Simulation summary

PW91 predicts that beta-diniobium nitride has a DOS near E<sub>F</sub> (about ±0.2 eV) of 0.384 states/eV per atom.

WC predicts that ZnO (F-43m) (-4.5% biaxial strain in the (110) plane) has a strain energy of 30.46 meV per atom and a mean in-plane normal stress in the tension-positive convention of -8.774 GPa.